Computed values

formula & space group & system & method & remark & result & experimental value \\
\hline
orthorhombic Cs$_2$Cu$_2$HfTe$_4$ & C222 & - & HSE & - & cell volume per atom 34.7 Å^3/atom & - \\
monoclinic Cu$_4$ZrSnO$_6$ & Cm & - & r²SCAN & - & calculated E$_g$ 0.19 eV & - \\
tetragonal Ni$_2$Cu$_2$Al$_3$ & I4mm & +2.4% biaxial strain in the (001) plane, other dimensions held & PET-MAD-S 1.6 (machine-learned potential) & - & ΔE vs. the undeformed cell 11.70 meV atom⁻¹; direction-averaged in-plane stress σ$_{ip}$ (positive for tension) 6.169 GPa & - \\
monoclinic C$_7$H$_5$P & Pc & +1% uniaxial strain along [010], other dimensions held & HSE06+D3 & - & average nearest-neighbor distance 1.163 Å; smallest first-neighbour distance of phosphorus 1.716 Å; first-shell P bond distance (max.) 1.720 Å & - \\
ErZn5 & P6/mmm & - & BEEF-vdW & doubtful: it includes the strain energy of another functional's geometry & E$_f$ -0.23 eV/atom & - \\
monoclinic HfNbSe$_2$Te$_2$ & C2/m & +1% biaxial strain in the (100) plane & HSE & - & D(E) averaged from about 0.2 eV below to about 0.2 eV above E$_F$ 0.313 states/eV per atom & - \\
monoclinic BaCa$_3$Zn$_2$N$_2$As$_2$ & Pm & - & HSEsol & - & calculated E$_g$ 1.34 eV & - \\
trigonal Pb$_2$ZrO$_6$ & P$\bar{3}$m1 & - & r²SCAN & - & harmonic mean of the directional hole effective masses 2.111 m₀ & - \\
monoclinic TiNi$_2$Al$_5$ & P2/m & - & HSE & - & bulk modulus K 124 GPa & - \\
TaNiAgAl & F-43m & - & r²SCAN & - & density 10.37 g/cm^3; average nearest-neighbor distance 2.691 Å; unit cell dimension a 6.214 Å; mean distance d$_{avg}$ of the 8 nearest atoms from the Ni site 2.691 Å & - \\
orthorhombic MnSb & Cmcm & - & DFT-LDA & - & D(E) averaged from about 0.4 eV below to about 0.4 eV above E$_F$ 1.062 states/eV per atom; degree of spin polarisation around E$_F$ -43.90 %; largest atomic spin magnetic moment 2.544 Bohr magnetons & MnSb (P63/mmc): ordered moment 3.3 μB (powder, for Mn, 293 K, form factor extrapolated to H = 0, neutron diffraction) \\
orthorhombic IrAsTe & Pmn2$_1$ & - & SCAN & doubtful: it includes the strain energy of another functional's geometry & E$_f$ -0.56 eV/atom & - \\
hexagonal AuNiSn & P$\bar{6}$2m & - & r²SCAN & - & cell volume per atom 16.9 Å^3/atom & - \\
rutile-type PdF$_2$ & P4$_2$/mnm & started as rutile & SCAN+rVV10 & - & D(E) averaged from about 0.2 eV below to about 0.2 eV above E$_F$ 0.791 states/eV per atom & - \\
hexagonal Ta$_6$PtAl$_2$ & P$\bar{6}$2m & - & LAK & doubtful: it includes the strain energy of another functional's geometry & E$_f$ -0.29 eV/atom & - \\
tetragonal Zr$_2$VAg & P4/mmm & - & MACE-MPA-0 (machine-learned potential) & - & elastic stiffness constant C$_{44}$ 30.01 GPa; Poisson's ratio (Hill) 0.397; longitudinal acoustic velocity (polycrystalline average) 3.981 km/s; speed of sound (shear waves, polycrystal) 1.647 km/s; elastic Debye temperature θ$_D$ 206.5 K & - \\
monoclinic TaMo$_4$ & C2/m & - & GGA-PBEsol & - & D(E) averaged from about 0.2 eV below to about 0.2 eV above E$_F$ 0.514 states/eV per atom & - \\
rhombohedral V$_9$Re$_4$ & R$\bar{3}$m & - & PET-OMat-S (machine-learned potential) & without LO-TO splitting & ω$_{max}$(Γ) 425 cm-1 & - \\
tetragonal V$_5$Se$_4$ & I4/m & +4.5% uniaxial strain along [100] & PET-OMAD-S (machine-learned potential) & - & ΔE vs. the undeformed cell 12.51 meV atom⁻¹; uniaxial stress (tension positive) 5.788 GPa & - \\
monoclinic NiVO$_4$ & C2/m & -1.5% uniaxial strain along [010] & GGA-PBEsol & doubtful & ΔE vs. the undeformed cell 1.776 meV atom⁻¹; uniaxial stress (tension positive) -3.385 GPa & - \\
tetragonal Pb$_2$TiTaO$_6$ & P4/mmm & - & r²SCAN & - & E$_f$ -2.45 eV/atom & - \\
monoclinic LiLu$_2$NbO$_6$ & P2$_1$/c & +1.6% biaxial strain in the (010) plane, other dimensions held & HISS+SOC & - & calculated E$_g$ 5.95 eV & - \\
tetragonal Cs$_2$PdZnBr$_6$ & I4/mmm & - & HSE & - & cell volume per atom 34.6 Å^3/atom & - \\
rhombohedral Y$_4$Pd$_2$ZnGa & R$\bar{3}$m & - & PET-OMat-S (machine-learned potential) & - & bulk modulus K 73 GPa & - \\